{"formula": "monoclinic HfO2", "sg": "#14", "case": "substitutional tin impurity at the hafnium site paired with a substitutional carbon impurity at the oxygen site (SnHf–CO), charge +1, spin 1/2, on the O site with 3 Hf at a mean 2.08 Å, about C1 symmetry, nucleus: O with 1 C at 1.41 Å and 2 Hf at 2.13 to 2.22 Å, 1.41 Å from the atom with the most spin", "xc": "DD-PBE0 on HSE06 geometries", "remark": "this charge is never the stable one", "isotropic ¹⁷O hyperfine coupling a [MHz]": -6.39, "axial ¹⁷O hyperfine coupling b (A∥ = a + 2b) [MHz]": -13.2, "net spin on the atom (in its Voronoi cell) [electrons]": 0.082}
{"formula": "sapphire (Al2O3)", "case": "interstitial hydrogen atom paired with a substitutional gallium impurity at the aluminum site (H(i)–Ga(Al)), charge 0, spin 1/2, about C3 symmetry, nucleus: O with 4 Al at 1.87 to 1.99 Å and 1 H at 2.02 Å, 2.02 Å from the atom with the most spin, mean of 3 alike", "xc": "PBEsol on HSE06 geometries", "remark": "this charge is never the stable one", "isotropic ¹⁷O hyperfine coupling a [MHz]": -33.7, "axial ¹⁷O hyperfine coupling b (A∥ = a + 2b) [MHz]": -9.27, "quadrupole coupling eQVzz/h of ¹⁷O [MHz]": 2.00, "net spin on the atom (in its Voronoi cell) [electrons]": 0.053}
{"formula": "HfZrO4", "sg": "#7", "case": "substitutional silver impurity at the hafnium site (AgHf), polar orthorhombic phase, Hf and Zr in alternate (001) planes, charge +1, spin 1, about C1 symmetry, nucleus: O with 2 Zr at 2.10 to 2.11 Å, 1 O at 2.19 Å and 1 Hf at 2.67 Å, 4.67 Å from the atom with the most spin", "xc": "HSE06", "remark": "a lower, rearranged state exists", "isotropic ¹⁷O hyperfine coupling a [MHz]": -23.2, "axial ¹⁷O hyperfine coupling b (A∥ = a + 2b) [MHz]": -46.4, "quadrupole coupling eQVzz/h of ¹⁷O [MHz]": -9.95, "field-gradient asymmetry η": 0.24, "net spin on the atom (in its Voronoi cell) [electrons]": 0.578, "net s spin on the atom (in its PAW sphere) [electrons]": 0.010}
{"formula": "monoclinic ZrO2", "sg": "#14", "case": "substitutional niobium impurity at the zirconium site paired with a substitutional lanthanum impurity at the zirconium site (NbZr–LaZr), charge -1, spin 1/2, about C1 symmetry, nucleus: O with 1 Zr at 2.02 Å, 1 Nb at 2.03 Å and 1 La at 2.41 Å, 2.03 Å from the atom with the most spin", "xc": "HSE06", "isotropic ¹⁷O hyperfine coupling a [MHz]": 3.75, "axial ¹⁷O hyperfine coupling b (A∥ = a + 2b) [MHz]": -4.17, "quadrupole coupling eQVzz/h of ¹⁷O [MHz]": -2.00, "field-gradient asymmetry η": 0.85, "net spin on the atom (in its Voronoi cell) [electrons]": 0.036, "net p spin on the atom (in its PAW sphere) [electrons]": 0.006}
{"formula": "rock-salt MgO", "case": "oxygen vacancy defect paired with a substitutional titanium impurity at the magnesium site (VO–TiMg), charge 0, spin 1, about C4v symmetry, nucleus: O with 6 Mg at 2.10 to 2.11 Å, 4.59 Å from the atom with the most spin, mean of 4 alike", "xc": "DD-PBE0 on HSE06 geometries", "isotropic ¹⁷O hyperfine coupling a [MHz]": 2.51, "axial ¹⁷O hyperfine coupling b (A∥ = a + 2b) [MHz]": 0.16, "quadrupole coupling eQVzz/h of ¹⁷O [MHz]": -0.13, "net spin on the atom (in its Voronoi cell) [electrons]": -0.004}